With r2SCAN meta-GGA, we obtain for the Sr3NF3(110) surface (Pm-3m) (terminated by half a plane of Sr2F2 over SrNF) (remark: The ionisation energy lies outside the usual range, so it may be wrong) a surface energy of 0.61 J/m2.

With r²SCAN+U, we obtain for the tetragonal Sr2NiMoO6(001) surface (terminated by NiMoO4 over Sr2O2, from the bulk band edges) an ionization energy of 6.39 eV.

With r²SCAN with HSE06 band edges, we obtain for antisite P on the As sublattice (P(As)) in MgSiAsP (I2_12_12_1) (Δμ at the growth limit of lowest defect ΔH_f) a formation energy with Fermi level in mid gap of -0.01 eV.

Calculations on interstitial Ag (Ag(i)) diffusion in α-quartz GeO2 (q = +1) with RPA+ on HSE06's orbitals (remark: this method missed its lab check) yield a migration barrier (along [0 0 1]) of 0.16 eV.

With r2SCAN meta-GGA, we obtain for the (100) surface of Bi2TiO5 (Pnma) (ending in O over O and Bi) a surface energy of 0.73 J/m2.

With r2SCAN meta-GGA, we obtain for the LaMnCuGe2(001) surface (I-4m2) (terminated by La over Ge) a work function of 2.31 eV.

With r2SCAN meta-GGA, we obtain for a random alloy of Sn0.25Zn0.75O (P6_3mc) (remark: The cell didn't keep the structure that is given, since its atoms moved up to 1.8 Å from their sites, so its values are those of a distorted form) a mixing energy of -8.0 meV/atom, an interaction parameter of -0.086 eV per shared site, a density of 5.99 g/cm³ and a volume above Vegard's law of -3.6 %.

Calculations on a random alloy of CaGa3.6Al0.4O7 (C2/c) with r2SCAN meta-GGA yield an energy of formation of -2.41 eV/atom.

Calculations on Nb incorporated on the Hf sublattice (Nb(Hf)) in Ba3Hf2O7 (I4/mmm) with HSE06 hybrid DFT yield a transition level above valence band (+1/0) of 3.71 eV, a transition level below conduction band (+1/0) of 1.48 eV, a transition level above valence band (0/-1) of 4.50 eV, a transition level below conduction band (0/-1) of 0.69 eV, a transition level above valence band (-1/-2) of 4.92 eV and a transition level below conduction band (-1/-2) of 0.26 eV.

With r²SCAN+rVV10, we obtain for the rock-salt TmSb(100) surface (terminated by TmSb over TmSb) a work function of 4.18 eV.

Calculations on the Be2Ge2As3P(11-1) surface (C2) (terminated by GeAs over BeAs, from the bulk band edges) with HSE06 hybrid DFT yield an ionization energy of 5.47 eV.

Calculations on Zr incorporated on the Tm sublattice (Zr(Tm)) in RbTmO2 (R-3m) with DD-RSH-CAM (remark: further charges may be stable; 4f levels left out) yield a transition level above valence band (+1/0) of 6.16 eV and a transition level below conduction band (+1/0) of 0.65 eV.